Simulation summary

compound, symmetry, system, theory, remark, result
As1 Hg2 K2 Sb1, P3m1, "(11-20)-oriented surface, 4.7 Å film", DFT (r2SCAN), -, CBM depth below vacuum 2.21 eV
Al4 Ga1 N5, I4/m, "(110)-oriented surface, 13.7 Å film", hybrid DFT (HSE06), -, computed smallest direct gap 3.637 eV
Ge2 S3 Te1, -, freestanding sheet, DFT (LDA), -, DOS within ~0.4 eV of EF 0.233 states/eV per atom
S3 Sb1 Y1, P2_1/m, -, r2SCAN+SOC, -, computed smallest direct gap 1.077 eV
Al6 Co5 Ni1, P2/m, "(100)-oriented surface, 12.0 Å film", hybrid DFT (HSE06), -, work function Φ 4.93 eV
Fe3Pd5, P4/mmm, "(110) surface, 3.8 Å film", DFT-PBEsol, -, DOS within ~0.2 eV of EF 0.989 states/eV per atom; electron spin polarization in an energy window around EF -65.75 %; highest spin magnetic moment among all atomic sites 3.229 Bohr magnetons
Co3 Ru1, P-3m1, "(10-10)-oriented surface, 8.9 Å film", DFT-PBEsol, -, net magnetic moment μ 1.22 Bohr magnetons per atom
TiNb2Ru3, P-3m1, "(10-10) surface, 11.4 Å film", rev-vdW-DF2, -, DOS within ~0.2 eV of EF 0.841 states/eV per atom
hexagonal YH3O3, -, "(0001)-oriented surface, 3.5 Å film", vdW-DF3-opt1, -, computed bandgap 4.36 eV
F6 In1 Rh1, R-3, "ruthenium replacing rhodium (Ru_Rh), 1 in 4", LDA+U, -, M_tot per cell 1 Bohr magnetons; highest spin magnetic moment among all atomic sites 0.817 Bohr magnetons
Cu1 F2 O3 W1, P2_1/m, "nickel replacing copper (Ni_Cu), 1 in 4", r2SCAN+rVV10, -, ΔE_sub -0.83 eV
HfTe5, Cmcm, "W substituting for Hf, 1 in 6", r2SCAN+rVV10, -, "lattice parameter a 3.938 Å; b-axis length 14.67 Å; c-axis lattice parameter 13.77 Å; ⟨dNN⟩ (dopant site, 8-fold coordination) 2.848 Å; change in average atomic volume -1.194 %"
Heusler MnRh2Al, -, "(110)-oriented surface, 6.3 Å film", optB86b-vdW, -, DOS within ~0.2 eV of EF 0.803 states/eV per atom; highest spin magnetic moment among all atomic sites 3.800 Bohr magnetons
Cr3 Ta4, P6/mmm, "neutral chromium vacancy (V_Cr), 28-atom cell, Cr-rich", DFT-PBEsol, -, E_form 3.63 eV
Hf2 Mn1 Pd9, P4/mmm, -, DFT-PBEsol, -, DOS within ~0.4 eV of EF 0.493 states/eV per atom; electron spin polarization in an energy window around EF 15.80 %; highest spin magnetic moment among all atomic sites 4.015 Bohr magnetons
Br1 Cl5 Mn1 Rb2, I4mm, "neutral chlorine on the bromine site (Cl_Br), 36-atom cell", hybrid DFT (HSE06), -, computed largest spacing between adjacent energy levels near the Fermi level 1.615 eV; computed HOMO-LUMO energy gap ΔEHL 1.615 eV; M_tot per cell 12 Bohr magnetons; highest spin magnetic moment among all atomic sites 3.365 Bohr magnetons
Co3 Ta2, Fdd2, -, mBEEF, doubtful: it includes the strain energy of another functional's geometry, enthalpy of formation -0.13 eV/atom
Bi2 Li4 Sr1, R-3m, "(11-20)-oriented surface, 9.5 Å film", DFT-PBEsol, -, surface energy 0.63 J/m2
As1 Ga1 In4 P4, I-4m2, "(100)-oriented surface, 6.2 Å film", HISS+SOC, -, VBM depth below vacuum 5.62 eV
Ba1 Ca1 Ge2 Zn2, P-3m1, "(11-20)-oriented surface, 6.5 Å film", DFT-PBEsol, -, work function Φ 3.69 eV
Fe7Co, I4/mmm, "(100) surface, 7.9 Å film", hybrid DFT (HSE06), -, net magnetic moment μ 2.80 Bohr magnetons per atom
Ca1 Mg1 O6 Sn2, R3, -, rigid-ion Morse (force field), -, polycrystalline shear modulus in the Voigt-Reuss-Hill approximation 65.77 GPa; Young's modulus E in the Hill approximation 170.3 GPa; Γ-point frequency of the computational cell's topmost phonon branch 743.7 cm⁻¹; ΔE_mix vs. R-3 CaSnO3 and R-3 MgSnO3 16.58 meV/atom; VRH Poisson's ratio 0.294; aggregate compressional wave velocity VP 6.508 km s⁻¹
FeMn5Pt4, Amm2, -, DFT (r2SCAN), doubtful, cell volume per atom 15.0 Å3/atom
PdSeO3, -, "neutral Pd vacancy in a sheet, 40-atom cell, from the pure elements", DFT-PBEsol, doubtful, E_form 1.76 eV
Po1 Se3, Im-3m, -, hybrid DFT (HSE06), -, DOS within ~0.2 eV of EF 0.509 states/eV per atom; mean Fermi speed 14.42 10⁵ m/s
BaMgBiH, P4/nmm, -, HISS, -, computed smallest direct gap 1.787 eV
Ga2 Mg6 N1, Fm-3m, "(111)-oriented surface, 9.9 Å film", r2SCAN+D3(BJ)+SOC, -, DOS within ~0.2 eV of EF 0.457 states/eV per atom
Mg1 N3 Zr2, Pnma, -, mBEEF, doubtful: it includes the strain energy of another functional's geometry, enthalpy of formation -1.68 eV/atom
Ba2Mg2Sb2O, P63/mmc, "neutral O vacancy, 42-atom cell", DD-RSH-CAM, doubtful, computed largest spacing between adjacent energy levels near the Fermi level 0.786 eV
Cu1 In3 Pd4, P4/mmm, "cadmium replacing palladium (Cd_Pd) (8-fold site), 1 in 16", DFT (r2SCAN), -, ΔE_sub 1.75 eV
Ag1 In3 Ir1 Pd1 Y3, P3, "neutral indium vacancy (V_In), 27-atom cell, from the pure elements", PET-MAD-S 1.6 (machine-learned potential), -, E_form 1.22 eV
Al1 Ga4 Y1, Pmma, "neutral aluminum on the gallium site (Al_Ga) (next to 1 Al, 8 Ga and 3 Y), 48-atom cell", DFT-PBEsol, -, mean outward displacement of first-shell atoms from the defect site -0.013 Å; greatest distance moved by any host atom 0.049 Å